DFT-HSE06 gives Ba₂SrIn₂AsP₃ (space group No. 8) an atomic volume of 28.7 Å³ per atom.
WC gives Fe2Ni3Cu (space group P4/mmm) a total magnetic moment per atom of 1.09 μB/atom.
PET-OMat-S (machine-learned potential) gives CuIrSiS₄ (space group No. 74) an atomic volume of 17.0 Å³ per atom.
DFT-r2SCAN gives ordered Mg₀.₅Cd₀.₅Te (space group No. 115) (remark: without LO-TO splitting) a highest-frequency Γ mode without LO–TO splitting of 257 cm-1.
AM05 gives Y₂B₂O₄SeS (space group No. 8) a mixing energy relative to YBO₂Se and YBO₂S in the Cmc21 structure of 5.975 meV per atom.
SevenNet-l3i5 (machine-learned potential) predicts that La2Ni2Ga (space group Immm) has an atomic volume of 20.6 Å³ per atom.
PBE0 predicts that ordered GaAlTe₁.₅S₁.₅ (space group No. 8) (remark: doubtful: it includes the strain energy of another functional's geometry) has a mixing energy relative to GaAlS₃ and GaAlTe₃ in the Cmc21 structure of 51.50 meV per atom.
DFT (LDA) gives SnHg₃S₄ (space group No. 215) a frequency of the lowest Γ-point optical mode (negative values denote imaginary frequencies) of 21.80 cm-1.
DFT-r2SCAN predicts that RuAuF₆ (space group No. 148) (remark: not the ground state) has an E_form of -1.60 eV atom⁻¹.
PET-OMat-S (machine-learned potential) predicts that CaZnPb2As4 (space group I-4) has an atomic volume of 31.3 Å³ per atom.
DFT-r2SCAN predicts that MgAl₂SnO₆ (space group No. 146) has an atomic volume of 9.7 Å³ per atom.
PBEsol+DMFT predicts that ZrNi₂As₂ (space group No. 139) has a maximum dynamically screened moment of a d shell in the paramagnetic state of 0.040 Bohr magnetons, a maximum instantaneous local moment of a d shell of 0.965 Bohr magnetons and a quasiparticle mass enhancement 1/Z of 1.156.
SevenNet-0+D3(BJ) (machine-learned potential) predicts that Ba2HfS4 (space group I4/mmm) (-1.5% biaxial strain in the (001) plane) has an atomic volume of 26.7 Å³ per atom.
DFT-HSE06 gives BaAuIn₃ (space group No. 107) (remark: without LO-TO splitting) a highest-frequency Γ mode without LO–TO splitting of 147 cm-1.
PET-OMat-S (machine-learned potential) predicts that In2GaAsSb2 (space group P-4m2) has a frequency of the lowest Γ-point optical mode (negative values denote imaginary frequencies) of 31.33 cm-1.
PET-OMAD-S (machine-learned potential) gives Ca2Zn4AlGa3 (space group C222) a bulk modulus of 61 GPa.